First-principles data

Q: What does PET-OMAD-S (machine-learned potential) give for Al4In3P3As4 (R3m, #160)?
A: The elastic constant C44 is 27.52 GPa, the Poisson's ratio (Hill average) is 0.294, the Vickers hardness (empirical estimate) is 4.787 GPa, the longitudinal speed of sound in a polycrystal is 5.088 km/s, the transverse speed of sound in a polycrystal is 2.750 km/s and the elastic Debye temperature is 317.2 K.